Computed values

crystal & system & method & number of surviving Ga vacancies & number of surviving In vacancies & number of surviving O vacancies & number of surviving Zn vacancies & number of displaced atoms remaining (interstitial, off-site or antisite) & like-atom replacement count \\
\hline
InGaZnO4 & recoiling O atom, layered, Ga/Zn-ordered structure, axes b < a < c, bonded to 2 Ga and 2 Zn, 182-atom cell at 0 K, kicked along [0.54 1 0.46], 52° from pointing at a bonded neighbour, on a line that passes 1.1 Å from the In atom 4.6 Å ahead, one trajectory after a recoil of 14.3 eV & r2SCAN molecular dynamics & 0.00 & 0.00 & 1 & 0.00 & 2 & 0.00 \\